Simulation summary

compound	symmetry	case	functional	average nearest-neighbor distance [Å]	geometric slab thickness excluding atomic radii [Å]	minimum atomic pair distance r_min [Å]
ZrCoBC	P4/nmm	(100) surface, 5.0 Å film	r²SCAN	1.810	3.391	1.486